Simulation summary

compound  symmetry  system  theory  remark  result
wurtzite-structure GaN containing 16.7 at.% zinc and 16.7 at.% hafnium relative to total cations  -  (0001)-oriented film at +2% biaxial strain, single Ga32Zn8Hf8N48 special quasirandom structure, lowest unconstrained polarization-switching path found for 48 formula units  HSE06 on r2SCAN+rVV10 geometries  not checked against measurements  polarization switching barrier 73.8 meV per formula unit
cluster of 6 gold atoms on adsorbate-free CoSi2(111) whose surface is a Si-Co-Si trilayer  -  not reacted with the substrate  RPBE  the same calculation in r2SCAN+rVV10 missed its lab check; the heaped form may be barely stable, or a saddle  energy of the heaped or upright form relative to the flat-lying form 0.07 eV
otherwise clean InN(10-10) surface  -  reaction H2(g) + C2H5* → H* + C2H6(g) (exchange with a surface group; the molecule's H atom bonds to the surface group's C atom, and the rest of the molecule stays on the surface) at a surface In atom, H adsorbed on a neighbouring N atom, 1.61 nm² slab cell  r2SCAN+rVV10  -  Bader charge on the reacting In atom in the transition state 1.55 e; Bader charge on the reacting C atom in the transition state -0.35 e
TaN  P-6m2  cleavage through a sheet of O on N sites in the (10-10) plane, WC-type structure, 2.95 O per nm² or 1 per 4 primitive cells of the plane, neutral cell, cut between atomic planes 1.70 Å apart, with N outermost on one side and Ta on the other  PBEsol on rescaled r2SCAN geometries  not checked against measurements; may be of another magnetic state  change in work of separation per O solute atom vs. the undoped crystal, without surface relaxation -2.82 eV; maximum traction under rigid separation (estimated at the r2SCAN peak-traction opening) 57.2 GPa; relative change in maximum cleavage stress with respect to the pristine crystal, estimated at the separation where the r²SCAN traction peaks -9.1 %
gallium(III) nitride (GaN)  -  B_Ga-Zn_Ga pair, charge 0, spin 1/2, about C1 symmetry, nucleus: Ga with 4 N at 1.92 to 1.94 Å, 1.93 Å from the atom with the most spin  HSE06  the isotropic part lacks core polarization  smallest-magnitude principal value of the ⁶⁹Ga hyperfine tensor -104 MHz; ⁶⁹Ga principal hyperfine coupling constant (second largest in magnitude) -104 MHz; largest-magnitude principal value of the ⁶⁹Ga hyperfine tensor -107 MHz
cubic Y2O3  Ia-3  Zn on Y's site, on the Y site with 6 O neighbours at a mean 2.28 Å, net spin 2 μB at charge +1 and 1 μB at charge 0  HISS  the same atoms are lower as another defect; the host also self-traps holes; from an extrapolated curve; such barriers missed their lab check, and real ones can be far lower  classical hole capture barrier at charge 0 from the configuration coordinate diagram 0.00 eV
amorphous In-Ga-O with In:Ga = 2:1  -  O atom (neighbours Ga at 1.95 Å (which has 6 O), Ga at 1.96 Å (5 O), In at 2.14 Å (6 O), Ga at 2.27 Å (5 O)), quenched, defect-free, sample ID 2, 1 eV broadening applied, energy calibrant: measured ZnO peak  LAK with a full core hole on r2SCAN geometries  not checked against measurements; a learned potential made the glass  absolute height of the 1st of 2 peaks in the oxygen K-edge absorption spectrum 0.96 Mb; O K-edge absorption cross section at the 2nd of 2 peaks 0.88 Mb
InAs(111)B-2×2 free of foreign adsorbates  -  reaction Sb2(g) → Sb2* (adsorption of a growth species), surface supercell of 1.92 nm²  rev-vdW-DF2//r2SCAN+rVV10  not checked against measurements; a bond of the slab itself opens  E_ads (negative for exothermic adsorption) -1.21 eV
gas-phase formation of Hf(OH)4 and HF from Hf(OH)3F and H2O by protonolysis  -  -  transition-state theory with Eckart tunneling on CCSD(T)//ωB97X-D3(BJ)  the same calculation in ωB97M-V missed its lab check on rates; its basis overbinds saddles with such heavy atoms, so the barrier is probably too low  log10 rate constant (cm3 molecule-1 s-1, 100 °C, high-P limit) -16.3; log10 rate constant (cm3 molecule-1 s-1, 200 °C, high-P limit) -15.1; log10 rate constant (cm3 molecule-1 s-1, 300 °C, high-P limit) -14.6; log10 rate constant (cm3 molecule-1 s-1, 400 °C, high-P limit) -14.3
fluorinated MgO(111), with 13.1 bridging F per nm²  -  recoil ejection of MgF3 from the surface, MgF3 (bridging ligands included) given a 19.11 eV kick normal to and out of the surface, 3 Mg-O and 6 F-Mg bonds to the surface, Mg lying 0.96 Å below the top atom, 0.91 nm² lateral cell, 0 K, one MD run  r2SCAN molecular dynamics  -  max. displacement in the slab as the MgF3 group gets clear 0.23 Å
bixbyite In2O3  Ia-3  interstitial As, charge +3  r2SCAN + T-matrix  not checked against measurements; the defect's scattering is probably a little low; a charged defect's resonance can depend on the cell's size; rough, as an atom is too loosely held to be harmonic  frequency of the lowest phonon-scattering resonance, sharp or broad, determined from scattering phase shifts 0.84 THz
amorphous phase of In-Ga-Zn-O with 2:1:3 cation stoichiometry  -  O atom (bonded to 1 In and 2 Zn; 3.00 Å from the defect) at an O vacancy (charge 0; the missing O was bonded to 2 In, 1 Ga and 1 Zn; nearest metals In at 1.7 Å, Zn at 1.9 Å, Ga at 2.1 Å, In at 2.7 Å and Zn at 3.7 Å)  LAK on r2SCAN geometries  such values missed their lab check; a learned potential made the glass  C_Q(¹⁷O) 4.02 MHz